Simulation summary

1. wolframite-type GaTaO4 in P2/c, carbon atom occupying an oxygen lattice site (C_O) (next to 2 Ga and 1 Ta), 6.25% C: HSE06 unit-cell parameter a 4.550 Å, unit-cell parameter b 5.732 Å, length of lattice vector c 5.021 Å, mean dopant–neighbour distance over the 3 closest atoms 1.837 Å, ΔV_atom/V_atom 2.934 %
2. HfMoN in P4/nmm, carbon atom occupying a nitrogen lattice site (C_N), 1 in 8: r2SCAN unit-cell parameter a 3.197 Å, length of lattice vector c 7.768 Å, mean dopant–neighbour distance over the 6 closest atoms 2.243 Å, ΔV_atom/V_atom 0.720 %
3. chalcopyrite ZnGeP2 in No. 122, boron dopant on a zinc site, sublattice concentration 1/10: r2SCAN unit-cell parameter a 5.390 Å, length of lattice vector c 10.72 Å, mean dopant–neighbour distance over the 4 closest atoms 2.054 Å, ΔV_atom/V_atom -2.171 %
4. BaMg2Ag2Ga2 in R-3m: r2SCAN unit-cell parameter a 4.570 Å, length of lattice vector c 27.05 Å